Computed values

Q: What does r2SCAN give for hexagonal Nb8Co2Al9 in P-6m2?
A: The largest atomic moment is 0.95 μB, the magnetisation is 0.00 T, the size of the spin polarisation at Fermi level is 0.00 % and the lead of parallel spins over the best other order is -21 meV per magnetic atom.

Task: estimate the r2SCAN result for tetragonal V6WRu in P4/mmm (remark: the magnetic order is undecided).
Answer: largest atomic moment 0.41 μB, magnetisation 0.00 T, size of the spin polarisation at Fermi level 0.00 % and lead of parallel spins over the best other order -2 meV per magnetic atom

Q: What does PBEsol give for hexagonal Fe4GaSb in P-62m?
A: The largest atomic moment is 1.92 μB, the magnetisation is 0.95 T, the size of the spin polarisation at Fermi level is 3 % and the lead of parallel spins over the best other order is 16 meV per magnetic atom.

Task: estimate the r2SCAN result for CsNi12N4 in P4/mmm (remark: the magnetic order is undecided).
Answer: largest atomic moment 1.02 μB, magnetisation 0.38 T, size of the spin polarisation at Fermi level 41 % and lead of parallel spins over the best other order 0.0 meV per magnetic atom

Task: estimate the r2SCAN+U result for orthorhombic InVI3 in Cmcm (remark: the magnetic order is undecided).
Answer: largest atomic moment 2.72 μB, magnetisation 0.00 T and lead of parallel spins over the best other order 0.0 meV per magnetic atom

Task: estimate the r2SCAN result for MnRh2ZnSb in P3m1 (remark: the magnetic order is undecided).
Answer: largest atomic moment 3.98 μB, magnetisation 0.56 T, size of the spin polarisation at Fermi level 7 % and lead of parallel spins over the best other order 3 meV per magnetic atom

Q: What does r2SCAN give for tetragonal Fe9Ga in P4/m?
A: The largest atomic moment is 2.83 μB, the magnetisation is 2.28 T, the size of the spin polarisation at Fermi level is 46 % and the lead of parallel spins over the best other order is 72 meV per magnetic atom.

Task: estimate the r2SCAN result for rhombohedral AgFeCl3 in R-3.
Answer: largest atomic moment 3.50 μB, magnetisation 0.00 T and lead of parallel spins over the best other order -3 meV per magnetic atom